{"compound": "Ca2MnO3", "space_group": "Immm", "system": "+3.6% uniaxial strain along [010], other dimensions held", "method": "WC", "magnetic moment [μB per atom]": 0.00}